Calculated properties

PBEsol ΔSCF on r²SCAN+rVV10 geometries run on am-Al2O3 with a surface F concentration of 7.2 at./nm², F atom (bonded to 2 Al of the surface) of reacted NF3 (split into NO (with O from the slab, with no bond to the surface) and 3 × F (on Al)), adsorbed at a surface density of 0.90 × 10¹⁴ per cm² (remark: not checked against measurements; one small patch, and a learned potential made the glass; the surface is metastable, as it has a lower form; other products may be lower) finished: F 1s BE shift (reference: F attached to N in NF3 vapor) = -1.58 eV
r²SCAN ΔSCF on r²SCAN+rVV10 geometries run on SiO2 (amorphous, 4.1 surface OH per nm²), F atom (bonded to B; one of 2 alike) of intact adsorbed BF3, adsorbed at a surface density of 0.69 × 10¹⁴ per cm² (remark: not checked against measurements; one small patch, and a learned potential made the glass; the surface is metastable, as it has a lower form; at best metastable, as a reacted form is lower) finished: F 1s BE shift (reference: F attached to B in BF3 vapor) = -2.55 eV, initial-state contribution to the F 1s core-level shift relative to F bonded to B in gas-phase BF3 = -1.50 eV, screening term in ΔE_B(F 1s) relative to B-bound F in BF3(g) = -1.05 eV